crystal	space group	case	method	result
In$_{3}$GaTe$_{2}$Se$_{2}$	F222	+2% uniaxial strain along [001], other dimensions held	WC	strain energy E$_{s}$ 1.712 meV/atom; uniaxial stress (+ tensile, − compressive) 0.919 GPa
TaNbW2S8	P1	-2% biaxial strain in the (100) plane	r2SCAN+D3(BJ)	a 3.186 Å; lattice parameter b 5.533 Å; unit-cell parameter c 12.67 Å; crystallographic density D$_{x}$ 6.893 g/cm³; mean distance to the closest neighbouring atom 2.406 Å; shortest Ta–neighbor distance in the first coordination shell 2.425 Å
MgZnO$_{2}$	P3m1	+1.5% biaxial strain in the (0001) plane	LDA	cell volume per atom 11.5 Å³ per atom
Ti3VSi8	Amm2	-0.8% biaxial strain in the (001) plane	r2SCAN	maximum first-shell Ti–neighbour separation r$_{max}$ 2.807 Å; lattice strain Δd/d$_{0}$ of the (001) planes 0.551 %